Simulation summary

SCAN run on VGeSb (No. 107), on the lattice of VGeAs finished: theoretical band gap = 0.0 eV
SCAN run on FeCr3Mo2 (No. 166), at 12 GPa finished: theoretical band gap = 0.0 eV
HSE06 run on RbKAlF5 (Pmmm) finished: theoretical band gap = 8.5 eV
HISS run on RuTa3 (No. 223) finished: theoretical band gap = 0.0 eV
sX-LDA run on ordered BeZn0.5Cd0.5Se2 (No. 6) finished: theoretical band gap = 2.5 eV
revM06 run on ZnCsI3 (No. 36), at 3 GPa finished: theoretical band gap = 5.6 eV
HSE06 run on GaCdSbS (No. 160), -1.6% biaxial strain in the (11-20) plane finished: theoretical band gap = 0.9 eV
HSE06 run on Ru2W (No. 194) finished: theoretical band gap = 0.0 eV
r2SCANh run on CsBrF2 (No. 12) finished: theoretical band gap = 4.7 eV
HSE06 run on Zn2SnSiBiAs3 (No. 1) finished: theoretical band gap = 0.6 eV
SCAN run on InIrFeZr (No. 216) finished: theoretical band gap = 0.2 eV
TASK run on TiHf4 (R-3m) finished: theoretical band gap = 0.0 eV